With DD-r²SCAN, we obtain for a vacancy of O in ZrSiO4 (space group I41/amd) (net spin 0 μB at charge 0 and 1 μB at charge -1) (remark: such values missed their lab check) an emission width at 0 K (hole capture at charge -1) of 0.54 eV.
With HSE06 on r²SCAN geometries, we obtain for an O atom (bonded to 1 Ga and 2 Zn; 3.24 Å from the defect) at interstitial H (charge +1; as a hydroxyl; nearest metals Ga at 2.4 Å, Zn at 2.4 Å, Ga at 3.0 Å, Zn at 3.1 Å and Zn at 3.5 Å) in non-crystalline Ga-Zn oxide of metal composition Ga:Zn = 1:1 (remark: such values missed their lab check; a learned potential made the glass; the sign means little, as η is near 1) a quadrupole coupling C_Q of ¹⁷O of -4.32 MHz.
Calculations on aqueous-phase scission of the germanium–oxygen bond in Ge(OGeH<sub>3</sub>)<sub>2</sub>(OH)-OGeH<sub>3</sub> (a molecular model for GeO<sub>2</sub>) by HF (3 additional explicit water molecules, 1 M etchant, associative mechanism) with r²SCAN-D4/SMD//B3LYP-D4 (remark: this method missed its lab check) yield a Gibbs energy of the third transition state relative to the separated reactants (Ge-O breaks, 25 °C) of 27.7 kJ/mol and a Gibbs energy of the product complex relative to the separated reactants (25 °C) of 19.7 kJ/mol.
With G0W0@ωB97X-D3(BJ)//ωB97X-D3(BJ), we obtain for gaseous disilazane a binding energy of occupied level 1 (counted from the highest, with levels of like energy grouped) of 10.1 eV, a binding energy of occupied level 2 (counted from the highest, with levels of like energy grouped) of 12.3 eV, a binding energy of occupied level 3 (counted from the highest, with levels of like energy grouped) of 12.6 eV, a binding energy of occupied level 4 (counted from the highest, with levels of like energy grouped) of 12.8 eV, a binding energy of occupied level 5 (counted from the highest, with levels of like energy grouped) of 13.4 eV and a binding energy of occupied level 6 (counted from the highest, with levels of like energy grouped) of 13.6 eV.
Calculations on the recoil ejection of HfBr from the surface of initially bare amorphous HfO2, then modified (O replaced by 2 Br: 2.5 per nm²) (kick along the outward normal to the group HfBr as a whole with ligands that it shared with its neighbours, which has 3 Hf-O, 3 Hf-Br and 1 Br-Hf bonds to the surface and whose Hf lies 1.62 Å below the highest atom, 1.19 nm² cell at 0 K, one trajectory after a recoil of 20.29 eV, the departing fragment being the kicked atoms with any ligands that hung on them, less any that have broken away) with r²SCAN molecular dynamics (remark: a learned potential made the glass) yield a force pulling the departing fragment back (at 132.77 fs) of 3.47 eV/Å, a force pulling the departing fragment back (at 168.73 fs) of 0.73 eV/Å, a force pulling the departing fragment back (at 207.73 fs) of 0.82 eV/Å and a force pulling the departing fragment back (at 249.72 fs) of 1.26 eV/Å.
Calculations on Hf(NH₃)F₄(a) → Hf(NH₃)F₃(a) + F(a) on HfN(100)-Hf/N with RPBE//rev-vdW-DF2 (remark: this method puts whole depositions too far uphill) yield a reaction energy (each species adsorbed separately) of 0.47 eV.
Calculations on Tc on Ga's site in wurtzite GaN (space group P63mc) (charge +1, spin 1/2, about Cs symmetry, nucleus: Ga with 4 N at 1.93 to 1.97 Å, 3.26 Å from the atom with the most spin, mean of 2 alike) with PBEsol on HSE06 geometries yield a quadrupole coupling eQVzz/h of ⁶⁹Ga of 11.5 MHz and a net spin on the atom (in its Voronoi cell) of 0.002 electrons.
With r2SCAN, we obtain for the 36 Zn atoms in a-In–Ga–Zn–O with cation ratio In:Ga:Zn = 1:1:2 (pristine, quenched model 7) (remark: not checked against measurements; a learned potential made the glass) a mean initial-state Zn 1s binding-energy shift (of the 33 bonded to 4 O, relative to the mean of all) of -0.03 eV.
Calculations on the reaction Ni(iPr-amd)2* → Ni(CH3CH(CH3)NC(CH2)NCH(CH3)CH3)(iPr-amd)* + H* on Ni/Si-terminated NiSi(111) precovered with 3.9 CH3 per nm² (1.54 nm² cell, iPr-amd: N,N'-diisopropylacetamidinate) with optB88-vdW//rev-vdW-DF2 (remark: the same calculation in rev-vdW-DF2 missed its lab check on clean surfaces' barriers; the surface itself rearranges; the layer rearranges into a higher form than its reference, and a lower one may exist) yield an energy of the transition state relative to the gas-phase reactant of 0.11 eV.
Calculations on an O atom (neighbours Ga at 1.80 Å (which has 4 O), Ga at 1.81 Å (4 O); 3.35 Å from the defect) at an O vacancy (charge 0; the missing O was bonded to 3 Ga; nearest metals Ga at 1.5 Å, Ga at 1.7 Å, Ga at 2.4 Å, Ga at 3.1 Å and Ga at 3.4 Å) in amorphous Ga-Zn oxide (Ga:Zn = 5:1) (1 eV broadening, energy scale calibrated to ZnO's measured peak) with LAK with a full core hole on r²SCAN geometries (remark: not checked against measurements; a learned potential made the glass) yield a peak cross-section of the O K-edge absorption (1st of 3 peaks) of 1.04 Mb, a peak cross-section of the O K-edge absorption (2nd of 3 peaks) of 0.77 Mb and a peak cross-section of the O K-edge absorption (3rd of 3 peaks) of 0.33 Mb.
With PW6B95-D3(BJ)//ωB97X-D3(BJ), we obtain for the gas-phase ligand-exchange reaction RhCl(CO)<sub>2</sub> + SiF<sub>4</sub> → RhF(CO)<sub>2</sub> + SiClF<sub>3</sub> (remark: not checked against measurements) a reaction enthalpy at 298 K of 120.0 kJ/mol.
Calculations on one impact of a neutral 25 eV Ar atom on initially bare TiN(100), after adding 8.4 Cl per nm² (θ = 0° from the surface normal, impact parameter b = 1.36 Å (Cl, height 2.2 Å) and 1.01 Å (N, depth 0.3 Å), T<sub>slab</sub> = 0 K, depth = 0 at the topmost host atom, negative above) with r²SCAN molecular dynamics (remark: one trajectory, not a mean) yield a depth of the projectile (at 41 fs) of -1.83 Å, a depth of the projectile (at 50.6 fs) of -1.23 Å, a depth of the projectile (at 56.1 fs) of -1.00 Å, a depth of the projectile (at 67.5 fs) of -0.92 Å, a depth of the projectile (at 114.2 fs) of -2.07 Å and a depth of the projectile (at 153.5 fs) of -3.38 Å.
Calculations on the reaction GaCl3(g) → GaCl2* + Cl* (dissociative adsorption; GaCl2 goes to the Sb atom and Cl to the Ga atom) at two bonded surface atoms (bare Ga and bare Sb) on clean GaSb(110) (1.58 nm² cell) with r²SCAN+rVV10 yield a Bader charge of the reacting Sb atom at the transition state of -0.34 e and a Bader charge of the reacting Cl atom at the transition state of -0.64 e.
Calculations on O on N's site with added H near the interface of Al2O3 on GaN(0001) (6.2 Å deep in GaN, interface 2, N-face (000-1) GaN/Al<sub>2</sub>O<sub>3</sub>) with TASK (remark: one site in one model; the passivant doesn't stay bonded at the defect; the same calculation in HSE06 missed its lab check) yield a transition level above valence band of GaN (+2/0) of 1.80 eV.
With HSE06, we obtain for Ge<sub>Si</sub>-Na<sub>i</sub> in α-quartz silica (charge 0, spin 1/2, about C1 symmetry, nucleus: O with 1 Si at 1.60 Å, 1 Ge at 1.85 Å and 1 Na at 2.19 Å, 1.85 Å from the atom with the most spin) (remark: this charge is never the stable one) a net p spin on the atom (in its PAW sphere) of 0.021 electrons.
With harmonic transition-state theory on r²SCAN+rVV10//rev-vdW-DF2, we obtain for H<sub>2</sub>O* + O* → 2 OH* on the Al-terminated Ni<sub>2</sub>Al<sub>3</sub>(10-11) surface (remark: the same calculation in rev-vdW-DF2 missed its lab check on barriers) a log10 of the forward rate constant in s⁻¹ (200 °C, per site at unit coverages) of 10.6, a log10 of the forward rate constant in s⁻¹ (300 °C, per site at unit coverages) of 10.8, a log10 of the forward rate constant in s⁻¹ (400 °C, per site at unit coverages) of 10.9 and a log10 of the backward rate constant in s⁻¹ (300 °C, per site at unit coverages) of 4.7.
With B3LYP-D4/C-PCM, we obtain for the intermediate in the aqueous cleavage of the Si-O bond of Si(OH)3-OC(O)CH3 (a cluster model of deposited SiO2) by H3PO4 (3 further explicit waters, etchant at 1 mol/L, associative path; at this point: adduct) a Si-O distance (bond to the leaving group) of 1.869 Å.
Calculations on a regular Hf-O bond near the interface of HfSiO4 on Si(001) (1.4 Å into the amorphous HfSiO4 from interface 1, the upper (001) face of Si against HfSiO4, total charge 0, reaction: Hf-O + H2O → Hf-OH + H-O) with r²SCAN + harmonic transition-state theory (remark: one path at one site in one model; the bonds that change differ from those named; only H's modes are counted; no tunnelling; not checked against measurements) yield a kinetic isotope effect on the forward rate, hydrogen over deuterium (at 125 °C) of 1.4, a kinetic isotope effect on the forward rate, hydrogen over deuterium (at 400 °C) of 1.4, a kinetic isotope effect on the reverse rate, hydrogen over deuterium (at 125 °C) of 1.3 and a kinetic isotope effect on the reverse rate, hydrogen over deuterium (at 400 °C) of 1.3.
With DD-PBE0 on HSE06 geometries, we obtain for F<sub>O</sub>-Y<sub>Zr</sub> in baddeleyite (zirconium dioxide) (charge state -1, total spin 1/2, O site with CN = 3 (avg. O–Zr 2.09 Å), point group ≈ C1) a net spin on all the F atoms of 0.01 electrons, a net spin on all the O atoms of 0.30 electrons, a net spin on all the Y atoms of 0.00 electrons and a net spin on all the Zr atoms of 0.69 electrons.
With LAK on r²SCAN geometries, we obtain for a Ga atom (bonded to 4 O; 3.49 Å from the defect) at an O vacancy holding one H (charge -1; as H on metal; the missing O was bonded to 1 In and 2 Ga; nearest metals In at 1.8 Å, Ga at 1.8 Å, Ga at 2.4 Å, Ga at 3.2 Å and Ga at 3.3 Å) in a-In–Ga–Zn–O with cation ratio In:Ga:Zn = 1:4:1 (remark: such values missed their lab check; a learned potential made the glass; metals trap two of the electrons, and in HSE06 such forms are almost never as stable as charge +1) a quadrupole coupling C_Q of ⁷¹Ga of 14.5 MHz.
Calculations on Ru(C6H6)(chd) adsorbed on Al-terminated RuAl(100) precovered with 1.9 CH3CH(CH2)CH3 per nm² (1.61 nm² cell, chd: 1,3-cyclohexadiene) with RPBE//rev-vdW-DF2 (remark: the same calculation in rev-vdW-DF2 missed its lab check on clean surfaces; it binds differently on the clean surface) yield a change in adsorption energy from the clean surface (positive if weaker) of 0.45 eV.
Calculations on the gas-phase reaction Rh(C<sub>2</sub>H<sub>4</sub>)<sub>2</sub>(acac) + CH<sub>3</sub>OH → RhH(C<sub>2</sub>H<sub>4</sub>)<sub>2</sub>(CH<sub>3</sub>O)(acac) (acac: acetylacetonate) with ωB97X-D3(BJ) yield a O-H distance (broken bond, in the product) of 2.43 Å, a O-H Mayer bond order (broken bond, in the product) of 0.02, a Rh-O distance (new bond in the product) of 1.97 Å, a Rh-O Mayer bond order (new bond in the product) of 0.72, a Rh-H distance (new bond in the product) of 1.52 Å and a Rh-H Mayer bond order (new bond in the product) of 0.85.
Calculations on w-Al<sub>0.67</sub>Sc<sub>0.33</sub>N:(Hf,C) with Hf substituting 2.08% of cations and C substituting 2.08% of anions (cell relaxed to zero stress, single Al<sub>31</sub>Sc<sub>16</sub>HfCN<sub>47</sub> SQS, all units switched together via the layered hexagonal phase) with LDA (remark: not checked against measurements) yield a switching barrier of 43.4 meV per formula unit, an energy of the reversed state relative to the start, with the dopants left in place of 8.2 meV per formula unit and a spontaneous polarization (half the charge switched along c) of 101.6 μC/cm².
With r2SCAN, we obtain for Cu diffusion along the Σ7 (21-30)[0001] symmetric tilt grain boundary in hcp Ru (remark: this method missed its lab check) a segregation energy from its most stable site in bulk Ru (negative if bound) of -0.68 eV.
With LAK on r²SCAN+rVV10 geometries, we obtain for fluorine-doped 2H-MoSe<sub>2</sub> (P63/mmc) at a doping level of 6.7×10²⁰ atoms/cm³ (2.08% Se-site substitution) (bulk vdW solid, neutral dopant array, undoped-host lattice parameters from r2SCAN+rVV10, site point group m, SOC off) (remark: not checked against measurements; another form is close in energy, and other methods may prefer it) a shift of the valence band edge on doping (aligned at the host's cores) of -0.009 eV, a spectral weight kept by the valence band edge of 98 %, a share of the valence band edge on F of 0.2 %, a spin splitting of the valence band edge (minority minus majority) of 0.018 eV, a shift of the conduction band edge on doping (aligned at the host's cores) of -0.003 eV and a spectral weight kept by the conduction band edge of 86 %.
Calculations on vacancy-assisted Ru migration in titanium disilicide (TiSi<sub>2</sub>) (space group Cmcm) (Ti-site substitution plus Ti vacancy, a < c < b cell convention) with PBEsol on r²SCAN geometries (remark: the same calculation in r2SCAN missed its lab check; an upper bound) yield an activation energy of diffusion at a fixed vacancy concentration of 4.36 eV.
With PBEsol on r²SCAN+rVV10 geometries, we obtain for a substrate-free ZrO<sub>2</sub> film 6 cation layers thick, cut parallel to the (-111) plane of the monoclinic P21/c crystal (calcium doping in the second cation plane, 1 Ca in place of Zr plus 1 O vacancy per 44 Å², bare surfaces) (remark: the same calculation in r2SCAN+rVV10 missed its lab check; includes a move of the O vacancy to the surface) a segregation energy from the film's middle (negative if favorable) of -0.931 eV per Ca.
Calculations on the CO⁺ + Fe(CO)<sub>2</sub>(PF<sub>3</sub>) + 2e⁻ fragmentation channel of gas-phase Fe(CO)<sub>3</sub>(PF<sub>3</sub>) under electron impact with r²SCAN-D4//ωB97X-D3(BJ) (remark: not checked against measurements; the double hybrid and the other functionals disagree; a ground state's spin is unsure) yield a thermochemical threshold energy at 0 K of 15.66 eV.
With HSE06, we obtain for N<sub>Si</sub>-Se<sub>Si</sub> in silicon (Si) (most favourable atomic arrangement for each defect charge) (remark: a charge isn't stable at this strain) a transition level above the valence band top at -2% biaxial strain in the (001) plane in the most favourable orientation (+1/0) of 0.897 eV and a transition level above the valence band top at +2% biaxial strain in the (001) plane in the most favourable orientation (+1/0) of 0.859 eV.
Calculations on hexagonal SiC (4H, P6₃mc) with 1.3×10²¹ Se atoms/cm³ occupying 2.78% of the Si positions (neutral dopants periodically arranged on quasi-cubic sites (4 C neighbors, symmetry 3m), undoped lattice constants from r2SCAN, SOC omitted) with r2SCAN (remark: not checked against measurements; another form is close in energy, and other methods may prefer it) yield a shift of the valence band edge on doping (aligned at the host's cores) of -0.052 eV, a spectral weight kept by the valence band edge of 98 %, a share of the valence band edge on Se of 0.5 %, a shift of the conduction band edge on doping (aligned at the host's cores) of -0.103 eV, a spectral weight kept by the conduction band edge of 86 % and a share of the conduction band edge on Se of 14 %.
With r²SCAN+rVV10, we obtain for K-doped monoclinic Hf<sub>0.5</sub>Zr<sub>0.5</sub>O<sub>2</sub> (P21/c) with K on 6.25% of cation sites and charge-compensating vacancies on 4.69% of O sites (fully relaxed, single Hf<sub>15</sub>Zr<sub>15</sub>K<sub>2</sub>O<sub>61</sub> SQS) (remark: not checked against measurements) a shortest edge of the pseudocubic cell of 5.106 Å, a middle edge of the pseudocubic cell of 5.224 Å and a longest edge of the pseudocubic cell of 5.304 Å.
With rev-vdW-DF2, we obtain for H loss from SiH<sub>3</sub>CH<sub>3</sub>* to give SiH<sub>2</sub>CH<sub>3</sub>* and H* on the Si-terminated (10-12) facet of TaSi<sub>2</sub> already carrying 15.7 F adatoms per nm² (periodic surface cell of 1.53 square nanometres) (remark: this method missed its lab check on clean surfaces' barriers; the layer has a lower arrangement that the search missed; the surface itself rearranges; counts from the reactant's rearranged layer; the search may have missed a lower arrangement of the layer; may include a further rebuilding of the surface; any barrier to entering the layer is left out) an energy of the transition state relative to the gas-phase reactant of 0.20 eV.